First-principles data

r2SCAN-L predicts that Ag1 Ca1 Cu1 Si2 [I-4m2] (at 3 GPa) has a density of states within about 0.2 eV of the Fermi level of 0.278 states/eV per atom.